crystal, symmetry, system, method, remark, result
β-yttrium fluoride, -, native Y interstitial (Y_{i}), r2SCAN with HSE06 band edges, -, acceptor ionization energy (-/0) 9.15 eV; (-/0) acceptor level below the conduction band 1.10 eV; (2-/-) double acceptor level above the valence band 9.46 eV; (2-/-) double acceptor level below the conduction band 0.80 eV; (3-/2-) triple acceptor level above the valence band 9.89 eV; (3-/2-) triple acceptor level below the conduction band 0.37 eV
YP5O14, C2/c, "N on O's site, site 8f at 0.24 0.24 0.64", DFT-HSE06, -, acceptor ionization energy (-/0) 2.02 eV; (-/0) acceptor level below the conduction band 5.48 eV
Ca3Al2P4, C2/c, "Al on P's site, site 8f at 0.11 0.33 0.48", r2SCAN with HSE06 band edges, further charges may be stable, (3+/4+) transition level above the valence band 0.18 eV; (3+/4+) transition level below the conduction band 1.74 eV; (+/3+) transition level above the valence band 0.46 eV; (+/3+) transition level below the conduction band 1.47 eV; (0/+) donor level above the valence band 0.58 eV; donor ionization energy (0/+) 1.35 eV
double perovskite La2O6PtZn, -, vacant La site (VLa), DFT-HSE06, -, (3-/2-) triple acceptor level above the valence band 0.80 eV; (3-/2-) triple acceptor level below the conduction band 2.54 eV
aluminum nitride (AlN), "Fm-3m, cubic", native Al interstitial (Al_{i}), DD-RSH-CAM, further charges may be stable, (2+/3+) triple donor level above the valence band 3.39 eV; (2+/3+) triple donor level below the conduction band 3.39 eV; (+/2+) double donor level above the valence band 4.27 eV; (+/2+) double donor level below the conduction band 2.51 eV; (-/+) transition level above the valence band 5.42 eV; (-/+) transition level below the conduction band 1.36 eV
orthorhombic silver(II) fluoride(100) surface, -, "terminated by a half-occupied layer of F, with a half-occupied layer of Ag, F, a half-occupied layer of F and Ag beneath, from the bulk band edges", DFT-HSE06, -, E_vac − E_CBM 6.0 eV
rock-salt BaO, Fm-3m, Co on Ba's site, DFT-HSE06, -, (+/2+) double donor level above the valence band 0.55 eV; (+/2+) double donor level below the conduction band 2.78 eV; (0/+) donor level above the valence band 1.64 eV; donor ionization energy (0/+) 1.68 eV; acceptor ionization energy (-/0) 2.36 eV; (-/0) acceptor level below the conduction band 0.97 eV
Al2CS, "I-42d, tetragonal", B on the C site (BC), r2SCAN with HSE06 band edges, -, (+/2+) double donor level above the valence band 0.14 eV; (+/2+) double donor level below the conduction band 2.38 eV; (0/+) donor level above the valence band 0.82 eV; donor ionization energy (0/+) 1.71 eV; acceptor ionization energy (-/0) 1.63 eV; (-/0) acceptor level below the conduction band 0.90 eV